one neon atom on suspended graphene containing a single carbon vacancy / HSE06-D3(BJ) on r2SCAN+rVV10 geometries (remark: r2SCAN+rVV10 missed its lab check on the few such cases measured; a lower path may be missing; partly strain, at r2SCAN+rVV10's lattice constant) / energy relative to the free gas (at the transition state for passing through): 7.03 eV / barrier to pass through the sheet from its physisorption well: 7.06 eV